Simulation summary

Calculations on Zn on Al's site next to Zr on Al's site in alpha-Al2O3 [R-3c] (charge 0, atom: O with 2 Al at 1.84 Å, 1 Zr at 2.07 Å and 1 Zn at 2.30 Å, 2.1 Å from the defect) with DFT-r2SCAN yield an O Bader charge q (ground state) of -1.53 e and a change in O Bader charge relative to the perfect crystal of 0.15 e.
Calculations on the band of the rock of CH2 bonded to C and O (mixed with the O-C stretch of CH2 bonded to C and O; the 2nd highest in wavenumber of 3 such; one mode per cell) at the reacting site after the step O-HfCl3* + glycol → O-HfCl2(OCH2CH2OH)* + HCl (earlier: HfCl4 binds at O-H and loses Cl as HCl) on α-cristobalite SiO2(101) surface with 4.9 single silanol groups per nm² (1.6 nm² per periodic cell) with r2SCAN+rVV10 (remark: not checked against measurements; the product may have lower forms) yield an absolute IR intensity A per cell (E-field perpendicular to the surface) of 1.3 km/mol.
Calculations on layered hexagonal phase of AlN containing zinc at 16.7% and zirconium at 16.7% of the cation sites, constrained to stay flat (epitaxially strained to the (0001) plane of the wurtzite phase at 0% biaxial strain, single Al32Zn8Zr8N48 SQS) with r2SCAN+rVV10 (remark: not checked against measurements) yield a film energy relative to the wurtzite-type film of 312.3 meV per formula unit.
With RPBE, we obtain for a single Co adatom on Cu(111) with 0.25 ML Ir substituted into the top layer (remark: the same calculation in r2SCAN+rVV10 missed its lab check on metal adatoms; the added element's arrangement is assumed) an Eb of the adatom relative to the free atom (negative = bound) of -2.916 eV.
With r2SCAN molecular dynamics, we obtain for one impact of a neutral 25 eV Kr atom on Si(100)-(2×1) with F-saturated dimers (1 F on each dimer Si) (impinging along the normal, aimed 0.1 Å from the highest Si, with the line 0.59 Å from an F atom 1.5 Å over the top and 0.10 Å from an Si atom in the top level, surface at 0 K, depths below the host's highest atom (above it negative)) (remark: one trajectory, not a mean) a depth of the incident particle at 69.9 fs of -1.01 angstrom, a depth of the incident particle at 180.5 fs of -0.18 angstrom, a depth of the incident particle at 303.5 fs of -1.65 angstrom, a depth of the incident particle at 411.5 fs of -3.39 angstrom and a depth of the incident particle at 519.5 fs of -5.16 angstrom.
Calculations on a single Mg atom adsorbed at an A-type, square-microfaceted step of Ag(111) with transition-state theory on RPBE with r2SCAN+rVV10's prefactor (remark: the same calculation in r2SCAN+rVV10 missed its lab check on barriers) yield a rate constant k(25 °C) per path for descent of the step by hopping of 2.2e+08 s⁻¹, a rate constant k(100 °C) per path for descent of the step by hopping of 1.5e+09 s⁻¹, a rate constant k(250 °C) per path for descent of the step by hopping of 1.3e+10 s⁻¹ and a rate constant k(400 °C) per path for descent of the step by hopping of 4.3e+10 s⁻¹.
Calculations on the reaction Al(N(CH3)2)2(Cp)* → Al(N(CH3)2)(Cp)* + N(CH3)2* on Al-terminated Ni2Al3(10-11) with harmonic transition-state theory on optB88-vdW//rev-vdW-DF2 (remark: the same calculation in rev-vdW-DF2 missed its lab check on barriers; an adsorbate's ring lies on the surface, and has nearly left its metal) yield a log₁₀ of the forward rate constant kf (s⁻¹) at 200 °C of 4.1, a log₁₀ of the forward rate constant kf (s⁻¹) at 300 °C of 5.8 and a log₁₀ of the forward rate constant kf (s⁻¹) at 400 °C of 7.0.
Calculations on oxygen vacancy near the HfSiO4/Si(001) interface (within the amorphous HfSiO4 layer, 7.1 Å from its boundary with the upper (001) face of Si (interface 1), 2 Hf and 1 Si in the site's first coordination shell) with DFT-HSE06 (remark: one site in one model; one charge is only metastable; a nearby site is lower; a lower state of another sort isn't counted; not converged with the cell's size; a lower structure may be missing; this method missed its lab check; includes rebonding) yield a ΔQ = (Σ mi ΔR_i²)^½ between charge states +2 and +1 of 12.7 amu^½ Å.